First-principles data

LAK ΔSCF on r²SCAN geometries gives a hydroxyl's O at interstitial H (charge -1; with two electrons trapped on metals) in a-InGaZnO (In:Ga:Zn = 2:3:1) (remark: a learned potential made the glass; some sites may ionize in a larger cell; some sites aren't minima in HSE06; some sites include a lasting rearrangement of the glass; most sites are probably less stable than at charge +1) a 1σ width of the O 1s core-level shift (CLS) distribution for 34 sites of 0.50 eV. ωB97M-V/C-PCM//B3LYP-D4 gives the aqueous reaction HCl + Sn(OH)(OSnOH) → SnCl(OH) + Sn(OH)2 (undissociated molecules at 1 mol/L in pure water, no explicit solvent) (remark: checked against only a few measurements) a change in Gibbs energy on reaction at 25 °C of -63.7 kJ mol⁻¹. ωB97X-D3(BJ) gives gaseous Mo((CH3)3CNH)((CH3)3CN)(N(CH3)2)2(OSiH3) a μ of 4.71 D. PBEsol on r²SCAN+rVV10 geometries predicts that a free-standing (101) film of 8 cation layers cut from polar orthorhombic (Pca21) ZrO2 (polar axis c, with 3 × (O replaced by 2 F) on each face per 37 Å² cell) (remark: not checked against measurements; includes the effect of the field from its faces' net charge; it may have no barrier to the lower form; only metastable) has a slab excess energy over the bulk crystal and isolated HF and H2O at 0 K, divided by the combined area of both faces of -0.829 J m⁻² and an energy with respect to the bulk monoclinic (P21/c) phase and isolated HF and H2O molecules at 0 K of -187.5 meV per cation. r²SCAN on HSE06 geometries gives the vacancy-nitrogen pair (VLa–NO) in hexagonal La2O3 (charge -3, spin 1/2, on the O site with 6 La at a mean 2.73 Å, about C1 symmetry, nucleus: La with 6 O at 2.37 to 2.78 Å and 1 N at 2.42 Å, 2.42 Å from the atom with the most spin) (remark: the isotropic part lacks core polarization) a ¹³⁹La Fermi contact hyperfine coupling of 296 MHz and an anisotropic ¹³⁹La hyperfine coupling constant b (A∥ = a + 2b) of 67.8 MHz. r²SCAN+rVV10 predicts that SnS2 [P-3m1] (1T polytype, in tension along [10-10], other stresses relaxed) (remark: past the first instability in r2SCAN+rVV10) has a length of the most stretched Sn–S bond at 15% tensile strain of 2.867 Å, a length of the most stretched Sn–S bond at 17.5% tensile strain of 2.933 Å, a length of the most stretched Sn–S bond at 18.8% tensile strain of 2.967 Å and a length of the most stretched Sn–S bond at 20% tensile strain of 3.004 Å. rev-vdW-DF2 predicts that the band of the bend of CH bonded to two C and Ru (mixed with the C-C stretch of CH bonded to two C and Ru; the highest in wavenumber of 6 such; 2 modes per cell) at the reacting site after the step RuCp2 → Ru(C5H5)* + C5H5* on pristine Mo(110) (cell covering 1.1 square nanometres) (remark: not checked against measurements; the product may have lower forms) has a surface-normal component of the infrared intensity per cell of 0.0 km/mol. ωB97M-V//r²SCAN+rVV10 gives MoO2Cl2 adsorbed on GaN(0001), with H on three in four of the top Ga atoms (coverage 0.95 per nm², intact) (remark: not checked against measurements; the slab has an unscreened polarization field; at best metastable, as a reacted form is lower in r2SCAN+rVV10; a bond of the surface opens) an Ead (negative values indicate attraction to the surface) of -1.61 eV. harmonic transition-state theory on r²SCAN+rVV10//rev-vdW-DF2 gives conversion of the ring species cyclo[CH2CH2CH2CH2CH2CH2CH2CH2]* to cyclo[CH2CH2CH2CH2CH2CH2CH2CH]* with release of H* onto Ir(100) (remark: the same calculation in rev-vdW-DF2 missed its lab check on barriers) a log10 of the rate constant of the forward reaction in s⁻¹ at 200 °C of 9.3, a log10 of the rate constant of the forward reaction in s⁻¹ at 300 °C of 9.9, a log10 of the rate constant of the forward reaction in s⁻¹ at 400 °C of 10.3, a log10 of the reverse rate constant in s⁻¹ at 300 °C, per site at unit coverages of 5.6 and a base-10 logarithm of the reactive sticking coefficient at 300 °C of 0.0. RPBE//r²SCAN+rVV10 gives the removal of one surface atom as SiF4(g) on asymmetric-dimer Si0.5Ge0.5(100)-p(2×2) dosed from the pristine state to 13.1 adsorbed F per nm² (simulation cell with a 1.23 nm² cross-section parallel to the surface) (remark: not checked against measurements; a rebuilt layer, which a real surface needn't reach; an upper bound; one random arrangement of the alloy) a ΔE_rem (minimum over sites found, any ligands supplied by the surface) of 1.17 eV. HSE06 on r²SCAN geometries gives an O atom (bonded to 4 In; 2.78 Å from the defect) at an O vacancy (charge 0; the missing O was bonded to 3 In; nearest metals In at 1.6 Å, In at 1.9 Å, In at 2.1 Å, In at 3.6 Å and In at 3.6 Å) in amorphous In-Zn oxide (In:Zn = 5:1) (remark: such values missed their lab check; a learned potential made the glass; the sign means little, as η is near 1) a ¹⁷O quadrupolar coupling constant C_Q of 2.54 MHz. r2SCAN meta-GGA predicts that an O atom (bonded to 2 In and 2 Zn; 2.72 Å from the defect) at interstitial H (charge -1; as H on metal; nearest metals Zn at 1.7 Å, In at 1.9 Å, In at 2.7 Å, In at 3.1 Å and In at 3.2 Å) in amorphous In-Zn-O with In:Zn = 2:1 (remark: such values missed their lab check; a learned potential made the glass; usually not the lowest form at this charge) has a ¹⁷O quadrupolar coupling constant C_Q of -2.79 MHz and an EFG asymmetry parameter η of 0.43. DD-PBE0 on HSE06 geometries predicts that Zr on Hf's site next to interstitial H in monoclinic HfO2 [P21/c] (charge 0, spin 1/2, about C1 symmetry, nucleus: Zr with 7 O at 2.14 to 2.25 Å and 1 H at 2.34 Å, part of the defect and with the most spin) (remark: hardly checked against measurements for such a metal; this charge is never the stable one; much of the isotropic part may be the PAW potential's error; the isotropic part is numerically unsure by about 3 MHz; the orbital term is left out, and may be large; the isotropic part lacks core polarization) has an isotropic ⁹¹Zr HFCC of 87.8 MHz. r2SCAN meta-GGA gives substitutional germanium on an nickel site in a-Ni50Ta50 (arithmetic mean over sites) (remark: a learned potential made the glass) a net Bader charge of Ge of -0.69 e, a Ge Bader volume of 15.6 Å3, a local magnetic moment of Ge of 0 μ_B and a separation of the germanium atom from its closest neighbor of 2.31 Å. r²SCAN ΔSCF on HSE06 geometries gives a Si atom (bonded to 1 B at 2.07 Å, 2 Si at 2.35 to 2.36 Å and 1 Ge at 2.45 Å; bonded to the added B; 0.8 Å into the Si0.75Ge0.25 from the interface) at a Si dangling bond (backed by two O and one Si) with B in place of the Si (charge 0; 1.1 Å into the amorphous SiO2 from the interface) in a stack of SiO2 on Si0.75Ge0.25(110) strained to Si (remark: atoms' shifts narrowly missed their lab check; one small model of the interface; the frozen core made Si's shifts 12% too large in test molecules) a Si 2p XPS peak shift towards higher binding energy from the mean peak position inside defect-free Si0.75Ge0.25 of -0.13 eV. rev-vdW-DF2 gives the reaction SiBrI3* → SiI3* + Br* on Si/Ti-terminated C54-TiSi2(131) (axes a < b < c) (remark: this method missed its lab check; it probably has a faster way to split; only an estimate, as no saddle converged; a reactant or product has no intact minimum) a transition-state energy relative to the gas-phase reactant of -2.88 eV.